Computed values

- gaseous Se(tBu)Cl, name: (tert-butyl)chloroselenium: binary-encounter-Bethe (BEB) theory on G0W0 levels//ωB97X-D3(BJ) (remark: not checked against measurements) electron-impact ionization rate coefficient (Maxwellian electrons, kT = 2 eV) 6.3e-16 m³/s, electron-impact ionization rate coefficient (Maxwellian electrons, kT = 3 eV) 4.7e-15 m³/s, electron-impact ionization rate coefficient (Maxwellian electrons, kT = 5 eV) 2.9e-14 m³/s, electron-impact ionization rate coefficient (Maxwellian electrons, kT = 10 eV) 1.4e-13 m³/s
- gaseous Te(NMe2)(OH), name: (dimethylamido)(hydroxo)tellurium: binary-encounter-Bethe (BEB) theory on G0W0 levels//ωB97X-D3(BJ) (remark: not checked against measurements) electron-impact ionization rate coefficient (Maxwellian electrons, kT = 2 eV) 8.6e-16 m³/s, electron-impact ionization rate coefficient (Maxwellian electrons, kT = 3 eV) 5.2e-15 m³/s, electron-impact ionization rate coefficient (Maxwellian electrons, kT = 5 eV) 2.7e-14 m³/s, electron-impact ionization rate coefficient (Maxwellian electrons, kT = 10 eV) 1.2e-13 m³/s
- gaseous GaCl2, name: gallium dichloride: binary-encounter-Bethe (BEB) theory on G0W0 levels//ωB97X-D3(BJ) (remark: not checked against measurements) electron-impact ionization rate coefficient (Maxwellian electrons, kT = 2 eV) 2.5e-16 m³/s, electron-impact ionization rate coefficient (Maxwellian electrons, kT = 3 eV) 2.1e-15 m³/s, electron-impact ionization rate coefficient (Maxwellian electrons, kT = 5 eV) 1.4e-14 m³/s, electron-impact ionization rate coefficient (Maxwellian electrons, kT = 10 eV) 7.3e-14 m³/s
- gaseous MnS, name: manganese monosulfide: binary-encounter-Bethe (BEB) theory on Hartree-Fock orbitals with an ωB97M-V threshold (remark: not checked against measurements; its ionization threshold is unsure) electron-impact ionization rate coefficient (Maxwellian electrons, kT = 2 eV) 9.9e-16 m³/s
- gaseous MePO3H2, name: methylphosphonic acid: binary-encounter-Bethe (BEB) theory on G0W0 levels//ωB97X-D3(BJ) (remark: not checked against measurements) electron-impact ionization rate coefficient (Maxwellian electrons, kT = 2 eV) 1.1e-16 m³/s, electron-impact ionization rate coefficient (Maxwellian electrons, kT = 3 eV) 1.2e-15 m³/s, electron-impact ionization rate coefficient (Maxwellian electrons, kT = 5 eV) 1e-14 m³/s, electron-impact ionization rate coefficient (Maxwellian electrons, kT = 10 eV) 6.3e-14 m³/s
- gaseous Rh(C2H4)2, name: bis(ethylene)rhodium: binary-encounter-Bethe (BEB) theory on G0W0 levels//ωB97X-D3(BJ) (remark: not checked against measurements) electron-impact ionization rate coefficient (Maxwellian electrons, kT = 2 eV) 1.7e-15 m³/s, electron-impact ionization rate coefficient (Maxwellian electrons, kT = 3 eV) 9e-15 m³/s, electron-impact ionization rate coefficient (Maxwellian electrons, kT = 5 eV) 4.2e-14 m³/s, electron-impact ionization rate coefficient (Maxwellian electrons, kT = 10 eV) 1.7e-13 m³/s
- gaseous InMe3(thf), name: trimethyl(tetrahydrofuran)indium: binary-encounter-Bethe (BEB) theory on G0W0 levels//ωB97X-D3(BJ) (remark: not checked against measurements) electron-impact ionization rate coefficient (Maxwellian electrons, kT = 2 eV) 8.1e-16 m³/s, electron-impact ionization rate coefficient (Maxwellian electrons, kT = 3 eV) 6e-15 m³/s, electron-impact ionization rate coefficient (Maxwellian electrons, kT = 5 eV) 3.7e-14 m³/s, electron-impact ionization rate coefficient (Maxwellian electrons, kT = 10 eV) 1.9e-13 m³/s
- gaseous P(NH2)(OtBu)2, name: aminobis(tert-butoxy)phosphine: binary-encounter-Bethe (BEB) theory on Hartree-Fock orbitals with an ωB97M-V threshold (remark: not checked against measurements) electron-impact ionization rate coefficient (Maxwellian electrons, kT = 2 eV) 5.6e-16 m³/s, electron-impact ionization rate coefficient (Maxwellian electrons, kT = 3 eV) 4.5e-15 m³/s, electron-impact ionization rate coefficient (Maxwellian electrons, kT = 5 eV) 3.1e-14 m³/s, electron-impact ionization rate coefficient (Maxwellian electrons, kT = 10 eV) 1.8e-13 m³/s
- gaseous CH2OMe, name: methoxymethyl radical: binary-encounter-Bethe (BEB) theory on G0W0 levels//ωB97X-D3(BJ) (remark: not checked against measurements) electron-impact ionization rate coefficient (Maxwellian electrons, kT = 2 eV) 2.6e-16 m³/s, electron-impact ionization rate coefficient (Maxwellian electrons, kT = 3 eV) 1.6e-15 m³/s, electron-impact ionization rate coefficient (Maxwellian electrons, kT = 5 eV) 9.4e-15 m³/s, electron-impact ionization rate coefficient (Maxwellian electrons, kT = 10 eV) 4.9e-14 m³/s
- gaseous B(CF3)2, name: bis(trifluoromethyl)boron: binary-encounter-Bethe (BEB) theory on G0W0 levels//ωB97X-D3(BJ) (remark: not checked against measurements) electron-impact ionization rate coefficient (Maxwellian electrons, kT = 2 eV) 5.2e-17 m³/s, electron-impact ionization rate coefficient (Maxwellian electrons, kT = 3 eV) 6.1e-16 m³/s, electron-impact ionization rate coefficient (Maxwellian electrons, kT = 5 eV) 6e-15 m³/s, electron-impact ionization rate coefficient (Maxwellian electrons, kT = 10 eV) 4.7e-14 m³/s
- gaseous HfH2F2, name: difluorodihydridohafnium: binary-encounter-Bethe (BEB) theory on G0W0 levels//ωB97X-D3(BJ) (remark: not checked against measurements) electron-impact ionization rate coefficient (Maxwellian electrons, kT = 2 eV) 1e-16 m³/s, electron-impact ionization rate coefficient (Maxwellian electrons, kT = 3 eV) 1.1e-15 m³/s, electron-impact ionization rate coefficient (Maxwellian electrons, kT = 5 eV) 7.9e-15 m³/s, electron-impact ionization rate coefficient (Maxwellian electrons, kT = 10 eV) 4.5e-14 m³/s
- gaseous IrF(NH2), name: amidofluoroiridium: binary-encounter-Bethe (BEB) theory on G0W0 levels//ωB97X-D3(BJ) (remark: not checked against measurements; a ground state's spin is unsure) electron-impact ionization rate coefficient (Maxwellian electrons, kT = 2 eV) 4.6e-16 m³/s, electron-impact ionization rate coefficient (Maxwellian electrons, kT = 3 eV) 3.1e-15 m³/s, electron-impact ionization rate coefficient (Maxwellian electrons, kT = 5 eV) 1.7e-14 m³/s, electron-impact ionization rate coefficient (Maxwellian electrons, kT = 10 eV) 8e-14 m³/s
- gaseous CrF, name: chromium monofluoride: binary-encounter-Bethe (BEB) theory on G0W0 levels//ωB97X-D3(BJ) (remark: not checked against measurements) electron-impact ionization rate coefficient (Maxwellian electrons, kT = 2 eV) 3e-16 m³/s, electron-impact ionization rate coefficient (Maxwellian electrons, kT = 3 eV) 1.9e-15 m³/s, electron-impact ionization rate coefficient (Maxwellian electrons, kT = 5 eV) 9.7e-15 m³/s, electron-impact ionization rate coefficient (Maxwellian electrons, kT = 10 eV) 4.3e-14 m³/s
- gaseous Ga(CF3)3, name: tris(trifluoromethyl)gallium: binary-encounter-Bethe (BEB) theory on G0W0 levels//ωB97X-D3(BJ) (remark: not checked against measurements) electron-impact ionization rate coefficient (Maxwellian electrons, kT = 2 eV) 5.6e-17 m³/s, electron-impact ionization rate coefficient (Maxwellian electrons, kT = 3 eV) 7.9e-16 m³/s, electron-impact ionization rate coefficient (Maxwellian electrons, kT = 5 eV) 8.5e-15 m³/s, electron-impact ionization rate coefficient (Maxwellian electrons, kT = 10 eV) 6.8e-14 m³/s
- gaseous HfCl3(NiPr2), name: trichloro(diisopropylamido)hafnium: binary-encounter-Bethe (BEB) theory on G0W0 levels//ωB97X-D3(BJ) (remark: not checked against measurements) electron-impact ionization rate coefficient (Maxwellian electrons, kT = 2 eV) 6.3e-16 m³/s, electron-impact ionization rate coefficient (Maxwellian electrons, kT = 3 eV) 5.9e-15 m³/s, electron-impact ionization rate coefficient (Maxwellian electrons, kT = 5 eV) 4.2e-14 m³/s, electron-impact ionization rate coefficient (Maxwellian electrons, kT = 10 eV) 2.3e-13 m³/s
- gaseous InI3, name: indium triiodide: binary-encounter-Bethe (BEB) theory on G0W0 levels//ωB97X-D3(BJ) (remark: not checked against measurements) electron-impact ionization rate coefficient (Maxwellian electrons, kT = 2 eV) 1.1e-15 m³/s, electron-impact ionization rate coefficient (Maxwellian electrons, kT = 3 eV) 7.7e-15 m³/s, electron-impact ionization rate coefficient (Maxwellian electrons, kT = 5 eV) 4.3e-14 m³/s, electron-impact ionization rate coefficient (Maxwellian electrons, kT = 10 eV) 1.8e-13 m³/s
- gaseous Ti(NEtMe)3, name: tris(ethylmethylamido)titanium: binary-encounter-Bethe (BEB) theory on G0W0 levels//ωB97X-D3(BJ) (remark: not checked against measurements) electron-impact ionization rate coefficient (Maxwellian electrons, kT = 2 eV) 1.9e-15 m³/s, electron-impact ionization rate coefficient (Maxwellian electrons, kT = 3 eV) 1.1e-14 m³/s, electron-impact ionization rate coefficient (Maxwellian electrons, kT = 5 eV) 6.2e-14 m³/s, electron-impact ionization rate coefficient (Maxwellian electrons, kT = 10 eV) 2.9e-13 m³/s
- gaseous B(vinyl)2, name: divinylboron: binary-encounter-Bethe (BEB) theory on G0W0 levels//ωB97X-D3(BJ) (remark: not checked against measurements) electron-impact ionization rate coefficient (Maxwellian electrons, kT = 2 eV) 9.7e-16 m³/s, electron-impact ionization rate coefficient (Maxwellian electrons, kT = 3 eV) 4.9e-15 m³/s, electron-impact ionization rate coefficient (Maxwellian electrons, kT = 5 eV) 2.3e-14 m³/s, electron-impact ionization rate coefficient (Maxwellian electrons, kT = 10 eV) 1e-13 m³/s
- gaseous Y(iPr)Cl2, name: dichloro(isopropyl)yttrium: binary-encounter-Bethe (BEB) theory on Hartree-Fock orbitals with an ωB97M-V threshold (remark: not checked against measurements) electron-impact ionization rate coefficient (Maxwellian electrons, kT = 2 eV) 5.5e-16 m³/s, electron-impact ionization rate coefficient (Maxwellian electrons, kT = 3 eV) 4.2e-15 m³/s, electron-impact ionization rate coefficient (Maxwellian electrons, kT = 5 eV) 2.6e-14 m³/s, electron-impact ionization rate coefficient (Maxwellian electrons, kT = 10 eV) 1.3e-13 m³/s
- gaseous GeH2Ph, name: dihydrido(phenyl)germanium: binary-encounter-Bethe (BEB) theory on G0W0 levels//ωB97X-D3(BJ) (remark: not checked against measurements) electron-impact ionization rate coefficient (Maxwellian electrons, kT = 2 eV) 8.8e-16 m³/s, electron-impact ionization rate coefficient (Maxwellian electrons, kT = 3 eV) 5.7e-15 m³/s, electron-impact ionization rate coefficient (Maxwellian electrons, kT = 5 eV) 3.2e-14 m³/s, electron-impact ionization rate coefficient (Maxwellian electrons, kT = 10 eV) 1.5e-13 m³/s
- gaseous Mg(NHMe)(NEtMe), name: (ethylmethylamido)(methylamido)magnesium: binary-encounter-Bethe (BEB) theory on Hartree-Fock orbitals with an ωB97M-V threshold (remark: not checked against measurements) electron-impact ionization rate coefficient (Maxwellian electrons, kT = 2 eV) 9.7e-16 m³/s, electron-impact ionization rate coefficient (Maxwellian electrons, kT = 3 eV) 5.6e-15 m³/s, electron-impact ionization rate coefficient (Maxwellian electrons, kT = 5 eV) 3e-14 m³/s, electron-impact ionization rate coefficient (Maxwellian electrons, kT = 10 eV) 1.4e-13 m³/s
- gaseous Ru(allyl)Br, name: (allyl)bromoruthenium: binary-encounter-Bethe (BEB) theory on G0W0 levels//ωB97X-D3(BJ) (remark: not checked against measurements) electron-impact ionization rate coefficient (Maxwellian electrons, kT = 2 eV) 9.7e-16 m³/s, electron-impact ionization rate coefficient (Maxwellian electrons, kT = 3 eV) 6.4e-15 m³/s, electron-impact ionization rate coefficient (Maxwellian electrons, kT = 5 eV) 3.5e-14 m³/s, electron-impact ionization rate coefficient (Maxwellian electrons, kT = 10 eV) 1.5e-13 m³/s
- gaseous ZnMe(iPr), name: isopropyl(methyl)zinc: binary-encounter-Bethe (BEB) theory on G0W0 levels//ωB97X-D3(BJ) (remark: not checked against measurements) electron-impact ionization rate coefficient (Maxwellian electrons, kT = 2 eV) 4.3e-16 m³/s, electron-impact ionization rate coefficient (Maxwellian electrons, kT = 3 eV) 3.3e-15 m³/s, electron-impact ionization rate coefficient (Maxwellian electrons, kT = 5 eV) 2.1e-14 m³/s, electron-impact ionization rate coefficient (Maxwellian electrons, kT = 10 eV) 1.1e-13 m³/s
- gaseous SiH2F2, name: difluorosilane: binary-encounter-Bethe (BEB) theory on G0W0 levels//ωB97X-D3(BJ) (remark: not checked against measurements) electron-impact ionization rate coefficient (Maxwellian electrons, kT = 2 eV) 2.3e-17 m³/s, electron-impact ionization rate coefficient (Maxwellian electrons, kT = 3 eV) 3.4e-16 m³/s, electron-impact ionization rate coefficient (Maxwellian electrons, kT = 5 eV) 3.5e-15 m³/s, electron-impact ionization rate coefficient (Maxwellian electrons, kT = 10 eV) 2.6e-14 m³/s